DFT results

Au incorporated on the W sublattice in tungstic oxide (space group P-42_1m, #113) (doped with 12.5% gold) was studied in CAM-B3LYP (remark: doubtful: the moment doesn't fit the electron count, so bands are partly filled on this k-mesh), where its computed widest gap in the density of states around E_F equals 2.368 eV, its computed occupied-unoccupied gap equals 0.000 eV, its net spin magnetisation per cell equals 0.500 Bohr magnetons and its highest spin magnetic moment among all atomic sites equals 0.092 Bohr magnetons. Experiment gives WO3 (P21/c) a band gap of 2.6 eV (n-type). A (10-10)-oriented surface of Cs2LiCrBr6 (space group P-3m1, #164) (6.4 Å thick film) was studied in DFT-HSE06, where its electron affinity (EA) equals 3.36 eV. Within r2SCAN+rVV10, Mn incorporated on the Nb sublattice in layered lithium niobite (1 of 8 replaced) is found to have a computed widest gap in the density of states around E_F of 0.245 eV and a computed occupied-unoccupied gap of 0.221 eV. N substituting for Se in AgIn5S4Se4 (space group P-42m) (1 in 8) was studied in DFT (LDA) (remark: doubtful: the moment doesn't fit the electron count, so bands are partly filled on this k-mesh), where its computed occupied-unoccupied gap equals 0.000 eV. A (110)-oriented surface of Rb3CrH6 (space group Fm-3m, #225) (9.3 Å thick film) was studied in DFT-HSE06, where its surface energy equals 0.35 J/m^2. Within DFT-PBEsol, BaPdAg2 (space group R-3m, #166) is found to have a C13 of 17.99 GPa, a C33 of 76.41 GPa, a C44 of 9.41 GPa, a ν (Hill average) of 0.341, a v_L (polycrystal) of 3.175 km s⁻¹ and a transverse wave speed c_T in a polycrystalline solid of 1.560 km s⁻¹. Within PET-OMat-S (machine-learned potential), LiTi3Co8Si4 (space group Pm-3m) is found to have a compression modulus of 190 GPa. RuAg6IrPd (space group Imm2) was studied in SevenNet-l3i5 (machine-learned potential), where its transverse wave speed c_T in a polycrystalline solid equals 1.576 km s⁻¹ and its elastic-constant Debye temperature T_D equals 205.3 K.